Calculated properties

DFT-r2SCAN run on TaWSi4 (P6422) finished: net magnetic moment μ = 0.00 μ_B/atom
DFT-r2SCAN run on radium hafnium nitride (RaHfN₂) (I4̄2d, no. 122) finished: mass per unit volume = 8.94 g/cc, decomposition energy (negative if stable) = 57 meV/atom, E_coh = 5.76 eV per atom
DFT-r2SCAN run on barium iridium oxide (BaIr₃O₆) (Cmcm, no. 63) finished: atomic volume = 15.3 A^3/atom
r²SCAN+rVV10 run on calcium magnesium cadmium sulfide (Ca₂MgCdS₄) (P4/mmm, no. 123) finished: shallow-donor binding energy in the hydrogenic effective-mass approximation = 4.1 meV, effective Bohr radius of a hydrogenic donor = 65.4 angstrom, static permittivity ε_s in the screened Coulomb potential of a point charge = 26.8
DD-r²SCANH with spin-orbit coupling run on vanadium tungsten oxide (V₂W₂O₁₁) (R3̄m, no. 166) finished: smallest vertical gap relative to the band gap E_g, both from DD-r2SCANH = 0.01 eV
DFT-r2SCAN run on intermetallic HfFe₆Sn₆ (P6/mmm, no. 191) finished: net magnetic moment μ = 0.00 μ_B/atom
r²SCAN+rVV10 run on InAlTe2 (P63mc) finished: G-modulus = 15 GPa, modulus of elasticity = 37 GPa
DFT-r2SCAN run on Fe₃Si (triiron silicide) (Pm3̄n, no. 223) finished: mass per unit volume = 6.97 g/cc, decomposition energy (negative if stable) = -28 meV/atom, E_coh = 4.88 eV per atom, total density of states (TDOS) at E_F = 0.39 per eV per atom; vs experimental value: Fe3Si (Fm-3m): density 7.24 g/cm³ (X-ray)
DFT-r2SCAN run on intermetallic AuIn (P6₃/mmc, no. 194) finished: atomic volume = 22.3 A^3/atom
r²SCAN+D4 run on (110) Hf₂O₂N surface (Immm, no. 71) finished: E_surf = 2.36 J/m2
DFT-r2SCAN run on dysprosium magnesium germanide (Dy₄Mg₇Ge₆) (C2/m, no. 12), (314̄) face finished: WF = 3.79 eV
r²SCAN+rVV10 run on CsPS₄ (C222₁, no. 20) finished: self-trapping energy of the hole polaron = 0.24 eV, self-trapped hole level depth = 0.78 eV